rhombohedral CdHfO3 (space group R-3) by r²SCAN (remark: doubtful) → orientationally averaged effective hole mass (harmonic average) 1.935 m_0
orpiment (As2S3) (space group P21/c) by rev-vdW-DF2 → orientationally averaged effective hole mass (harmonic average) 0.757 m_0
cubic LiVPtHg (space group F-43m) by PBEsol → orientationally averaged effective hole mass (harmonic average) 0.264 m_0, Voigt–Reuss–Hill shear modulus 35.54 GPa, E_Hill 98.86 GPa, elastic tensor component C11 168.2 GPa, elastic tensor component C12 141.9 GPa
hexagonal CaPtO3 (space group P6_3mc) by r²SCAN → orientationally averaged effective hole mass (harmonic average) 1.840 m_0